Computed values

A complex of a N substitutional on O and a Zr substitutional on Al in corundum (Al2O3) (defect charge of 0) was studied in r²SCAN, where its net Bader charge of one oxygen atom located 3.5 Å from the centre of the defect equals -1.68 e and its net Bader charge of one oxygen atom located 3.6 Å from the centre of the defect equals -1.68 e.

Within r2SCAN on r2SCAN+rVV10 geometries, a surface O atom (bonded to H and Hf, and to Hf of the adsorbate; donating an H bond to N; 0.1 Å above the adsorbate-free surface's top heavy atom) beside intact adsorbed Hf(NEt2)4 on hydroxylated monoclinic HfO2(-111), with 2.3 terminal OH and 2.3 bridging OH per nm² (coverage 0.57 per nm²) (remark: at best metastable, as a reacted form is lower) is found to have a ground-state Bader charge of O of -1.34 e and a Bader charge of O with the core hole (hole charge included) of -0.85 e.